Computed values

[r2SCAN meta-GGA] Σ3 (112)/[1-10] symmetric tilt boundary in face-centred cubic Ir, 32-site bicrystal, 2.7 Å wide at its narrowest, GBs every 13 Å, 450 eV basis cutoff, strained along the GB normal at 0 K with lateral lattice constants fixed, ε = 0 at the pristine bicrystal length, positive = tensile: normal stress at 13.5% elongation = 29.6 GPa
[RPBE] Ti substituting for Cu at the Σ5 (210)[001] symmetric tilt grain boundary in fcc Cu, one Ti atom per 0.14 nm² of boundary, pulled along its normal at 0 K with the lateral lattice held, 30-site bicrystal 3.6 Å across at its narrowest with boundaries 12 Å apart, strain counted from the clean bicrystal's length, tension positive: normal stress at 0% elongation = 0.7 GPa, normal stress at 3% elongation = 4.5 GPa, normal stress at 6% elongation = 7.6 GPa, normal stress at 9% elongation = 10.0 GPa, normal stress at 12% elongation = 11.8 GPa, normal stress at 15% elongation = 12.9 GPa
[r2SCAN meta-GGA] Σ9 (221)[1-10] symmetric tilt grain boundary in face-centred cubic Al with Pb replacing Al at the boundary, Pb at one atom per 0.48 nm² of GB, loading along the GB normal at 0 K, no Poisson relaxation, 80-site bicrystal cell, narrowest dimension 5.6 Å, GB separation 14 Å, strain from clean bicrystal length L0, σ > 0 in tension: normal stress at 0% elongation = -1.9 GPa, normal stress at 3% elongation = 1.5 GPa
[GGA-PBEsol] interstitial O at the (11-21)[1-100] symmetric tilt grain boundary in hcp Ti, O at one atom per 0.25 nm² of GB, loading along the GB normal at 0 K, no Poisson relaxation, 36-site bicrystal cell, narrowest dimension 5.1 Å, GB separation 13 Å, strain from clean bicrystal length L0, σ > 0 in tension (remark: a lower structure of the boundary may exist; the cell's two boundaries interact; the boundary hardly binds this guest, so it's unlikely to reach this coverage): normal stress at 18% elongation = 17.0 GPa, normal stress at 21% elongation = 18.2 GPa, normal stress at 24% elongation = 18.3 GPa, normal stress at 24.75% elongation = 17.5 GPa, normal stress at 27% elongation = 18.1 GPa